## (0001)-oriented α-Al2O3 with a hydroxylated surface, 15.3 bridge-bonded OH per nm², reaction O-H* + Cu(dmap)2 → O-Cu(dmap)* + Hdmap (first ligand exchange; dmap = 1-dimethylamino-2-propoxo), 1.37 nm² supercell
r²SCAN+rVV10 results
remark: not checked against measurements
binding energy before reaction (negative if bound): -1.69 eV
reaction energy from separated reactants to separated products: 0.17 eV
E(separated products, best site found) − E(separated reactants): -0.16 eV
reaction energy ΔE, separated reactants → adsorbed products (before desorption): -0.67 eV
energy required to desorb the gaseous product: 0.84 eV

## low-cristobalite SiO2(101) carrying 4.9 single (Q³) SiOH groups per 100 Å², reaction O-AlMeCl* + N2H4 → O-AlCl(NHNH2)* + CH4 (co-reactant's ligand exchange; following O-H* + AlMe2Cl → O-AlMeCl* + CH4; the grafted Al is bonded to one O and one OH of the surface), cell area 1.63 nm²
HSE06-D3(BJ)//r²SCAN+rVV10 with a CCSD(T) cluster correction results
remark: not checked against measurements; includes a rearrangement of the surface
initial-state adsorption energy ΔE_ads (negative if energetically favourable): -1.27 eV